Computed values

| formula | space group | case | theory | m_e* [mₑ] |
|---|---|---|---|---|
| Ag2TeO3 | C2/m | -1% uniaxial strain along [100] | PBE | 0.86 |
| ordered Mg₀.₅Zn₀.₅O | R3m | - | PBE | 0.24 |
| Al₅GaP₃As₃ | P3m1 | +2% (0001) biaxial strain, out-of-plane dimension fixed | LDA | 0.15 |
| vacancy-ordered double perovskite cesium hexachlorotitanate | - | at 3 GPa | TASK | 2.56 |
| Sr3SbCl3 | Pm-3m | - | PBE+D3 | 0.41 |
| GeSiN₂O | Cc | [010] axis strained uniaxially by -1% | BLYP | 0.51 |
| AlGaInP₃ | P3m1 | lattice parameters set to InGaAlAs₃ values | PBEsol | 0.06 |
| ordered AlAs₀.₈₇₅Sb₀.₁₂₅ | Pm | [010] axis strained uniaxially by -1.2% | PBEsol | 0.29 |